According to r2SCAN on HSE06 geometries, substitutional zinc in cubic diamond (carbon) (charge 0, spin 1, about C2v symmetry, nucleus: C with 4 C at 1.49 to 1.56 Å, 1.49 Å from the atom with the most spin, mean of 4 alike) has a net spin on the atom (in its Voronoi cell) of 0.005 electrons.
According to r2SCAN with semicore states, an In atom (bonded to 5 O at 2.06 to 2.23 Å) in In-Ga-Zn oxide (amorphous, 3:2:1 metal atomic ratio) (defect-free, quenched sample 7) (remark: such values missed their lab check, which had only other elements; a learned potential made the glass) has a quadrupole coupling C_Q of ¹¹⁵In of -129 MHz.